Calculated properties

- Al<sub>2</sub>O<sub>3</sub> (R-3c, No. 167), corundum-type structure, in uniaxial strain normal to (11-20), lateral lattice held: r²SCAN (remark: past the first instability in r2SCAN) Al-O bond length (most elongated bond of this type) under a tensile strain of 15% 2.161 angstrom, Al-O bond length (most elongated bond of this type) under a tensile strain of 16.5% 2.196 angstrom, Al-O bond length (most elongated bond of this type) under a tensile strain of 18% 2.372 angstrom